Simulation summary

formula; space group; system; method; result
tetragonal MoPt₆Ga; P4/mmm, tetragonal; -; r2SCAN; "unscreened intraband plasma energy 3.32 eV; minimum unscreened ħω_p over polarizations 2.55 eV; opaque-surface solar absorptance α_sol 38 %; visible light transmission (VLT) through a 10 nm film 10 %; spectral width of the hyperbolic regime 0.00 eV; mean ε2 over 800–2500 nm (interband only, no Drude term) 43"
VNi15Ge4; P4/mmm; -; r2SCAN; "plasma frequency 1.83 eV; rms band velocity at the Fermi level 2.54 ×10⁵ m/s; bulk resistivity × electron mean free path 39.6 ×10⁻¹⁶ Ω m²; ωp,min 1.34 eV; largest intraband plasma frequency 2.02 eV; resistivity–mean free path product along the best axis 31.4 ×10⁻¹⁶ Ω m²"
monoclinic InSb₂Se₄Br; C2/m, monoclinic; -; r²SCAN+rVV10; "hole mass along the b-axis 0.55 m_e; effective mass of holes at 14° to the bc-plane normal 0.68 m_e; mh* (14° from c) 2.0 m_e"
hexagonal Ni₆Sb₂P; P-62m, hexagonal; -; r2SCAN; resistivity–mean free path product along the worst axis 12.6 ×10⁻¹⁶ Ω m²
MgFeAl4; Pmma; -; r2SCAN; heat of formation -0.10 eV atom⁻¹
tetragonal Ba₂MgAu₃Ge₄; P-4m2, tetragonal; -; r2SCAN; "ε1 at 633 nm -0.54; imaginary part of the relative permittivity at 633 nm 10"
hexagonal Hf₂CAs; P6₃/mmc, hexagonal; -; r2SCAN; "plasma frequency 4.50 eV; rms band velocity at the Fermi level 5.13 ×10⁵ m/s; bulk resistivity × electron mean free path 13.1 ×10⁻¹⁶ Ω m²; ωp,min 2.51 eV; largest intraband plasma frequency 5.22 eV; resistivity–mean free path product along the best axis 9.81 ×10⁻¹⁶ Ω m²"
AlW4Se8; F-43m; -; r2SCAN; "effective density of states at the valence band edge at 300 K 5.9e+20 cm^-3; splitting between the top valence band and the next same-spin band 0.10 eV; splitting between the highest spin-up and highest spin-down valence states 0.03 eV"
La6Mg5Sb; Cmmm; -; r2SCAN; "elastic modulus c11 75.5 GPa; elastic modulus c12 7.4 GPa; elastic modulus c13 33.9 GPa; elastic modulus c22 74.8 GPa; elastic modulus c23 30.7 GPa; elastic modulus c33 48.9 GPa"
Na2Li2OsO6; P-31m; -; r2SCAN; "closest Os–O contact distance 1.85 Å; closest Li–O contact distance 2.05 Å; closest Na–O contact distance 2.38 Å"
La6Ir3As; P21/m; 193Ir Mössbauer spectrum; r2SCAN; average Mössbauer isomer shift (IS) referenced to iridium metal 3.51 mm/s
monoclinic Zr₂V₄Co₃C₃; C2/c, monoclinic; -; r2SCAN; "number of 4d electrons per zirconium atom in filled states 3.1; zirconium 4d band centre (filled states only, Fermi level at zero) -2.82 eV; number of 3d electrons per vanadium atom in filled states 3.9; vanadium 3d band centre (filled states only, Fermi level at zero) -2.61 eV; number of 3d electrons per cobalt atom in filled states 7.7; cobalt 3d band centre (filled states only, Fermi level at zero) -2.43 eV"
monoclinic NaAg₂ZnF₆; P2₁/c, monoclinic; -; r2SCAN; "EFG Vzz (Na) -0.87 ×10²¹ V/m²; electric field gradient asymmetry η at the sodium nucleus 0.92; size of the Na NMR quadrupolar coupling CQ 2.19 MHz; highest pure quadrupole resonance frequency of sodium 1.24 MHz; EFG Vzz (Ag) -9.42 ×10²¹ V/m²; electric field gradient asymmetry η at the silver nucleus 0.21"
tetragonal YFe₂SiP; I4mm, tetragonal; -; r2SCAN; "number of 3p electrons per phosphorus atom in filled states 3.8; phosphorus 3p band centre (filled states only, Fermi level at zero) -4.93 eV"
tetragonal ordered Y₂Mg₀.₅Zn₂.₅; P4/mmm, tetragonal; -; r2SCAN; "spectral width of the hyperbolic regime 0.00 eV; mean ε2 over 800–2500 nm (interband only, no Drude term) 35"
orthorhombic C₆H₈N₂NiO₄S; Cmcm, orthorhombic; -; r²SCAN+rVV10; "average net Bader charge per N atom -1.19 e; average net Bader charge per H atom 0.26 e; average net Bader charge per Ni atom 1.28 e; average net Bader charge per C atom 0.10 e; average net Bader charge per O atom -1.41 e; average net Bader charge per S atom 4.05 e"
rhombohedral KLaO₂; R-3m, rhombohedral; -; r2SCAN; "elastic modulus c11 165 GPa; elastic modulus c12 58.6 GPa; elastic modulus c13 33.0 GPa; elastic modulus c33 94.3 GPa; elastic modulus c44 26.0 GPa; elastic modulus c14 -0.8 GPa"
monoclinic barium dichromate; C2/c, monoclinic; -; r2SCAN; calculated Eg^dir 2.94 eV
orthorhombic Ce₂Ni₂Zn; Immm, orthorhombic; -; r2SCAN; "size of the Zn NMR quadrupolar coupling CQ 17.0 MHz; highest pure quadrupole resonance frequency of zinc 4.73 MHz"
CuPt-ordered In₀.₅Ga₀.₅Sb; -; -; r²SCAN+rVV10; "reflectance at 450 nm 40 %; reflectance at 550 nm 40 %; reflectance at 633 nm 43 %; reflectance at 650 nm 44 %"
rhombohedral Au₃SbS₃; R3c, rhombohedral; -; r2SCAN; "K/μ 2.24; longitudinal sound velocity vL 2.46 km s⁻¹; shear sound velocity 1.30 km s⁻¹; average sound velocity 1.46 km s⁻¹; Debye temperature θD 153 K; minimal lattice thermal conductivity (k_min) 0.35 W m-1 K-1"
Ni7Zn6Ge2; Fd-3m; -; r2SCAN; "reflectance at 450 nm 38 %; reflectance at 550 nm 49 %; reflectance at 633 nm 58 %; reflectance at 650 nm 59 %"
orthorhombic SrPtZn₂; Cmcm, orthorhombic; -; r2SCAN; "ε1 at 633 nm -12; imaginary part of the relative permittivity at 633 nm 16"
rhombohedral Mg₂CrTi₃S₈; R-3m, rhombohedral; -; r2SCAN; "Cr 3d partial density of states at the Fermi level per eV per Cr atom 0.27; Ti 3d partial density of states at the Fermi level per eV per Ti atom 1.86; S 3p partial density of states at the Fermi level per eV per S atom 0.091"